First-principles data

We ran r2SCAN+rVV10 on C10H20O2 (P21) and found that its distance to the next valence band is 0.00 eV. When CsNaGeF6 (Pbcm) is calculated with r2SCAN, the distance to the next valence band is 0.00 eV. When YAgOSe (P4/nmm, No. 129) is calculated with r2SCAN, the distance to the next valence band is 0.00 eV. When C16H12 (P21/c, No. 14) is calculated with r2SCAN+rVV10, the distance to the next valence band is 0.00 eV. We ran r2SCAN on antimony tetroxide (SbO2) (Pnna, No. 52) and found that its distance to the next valence band is 0.00 eV. When Sr6BiSb2As (P21/c) is calculated with r2SCAN+rVV10, the distance to the next valence band is 0.00 eV. We ran r2SCAN+rVV10 on CaAl2Si2-type BaCd2As2 and found that its distance to the next valence band is 0.00 eV. When RbDyMo2O8 (P-3m1) is calculated with r2SCAN, the distance to the next valence band is 0.00 eV. When SrCaCdAs2 (Cmc21) is calculated with r2SCAN+rVV10, the distance to the next valence band is 0.00 eV. When the silver magnesium fluoride Ag3Mg2F7 (I4/mmm, No. 139) is calculated with r2SCAN, the distance to the next valence band is 0.00 eV. When the cesium thorium uranium sulfide Cs2ThUS6 (Fm-3m, No. 225) is calculated with r2SCAN+rVV10, the distance to the next valence band is 0.00 eV. We ran r2SCAN+rVV10 on CaLaCuTeS2 (Cmcm) and found that its distance to the next valence band is 0.06 eV. When the francium zinc sulfide Fr2ZnS2 (Ibam, No. 72) is calculated with r2SCAN+rVV10, the distance to the next valence band is 0.01 eV. We ran r2SCAN+rVV10 on the barium magnesium bismuth fluoride BaMgBiF (P4/nmm, No. 129) and found that its distance to the next valence band is 0.00 eV. When C16H10CdCl2N10S2 (P-1, No. 2) is calculated with r2SCAN+rVV10, the distance to the next valence band is 0.16 eV. We ran r2SCAN on the lanthanum tantalum nitride LaTaN3 (C2/m, No. 12) and found that its distance to the next valence band is 0.34 eV.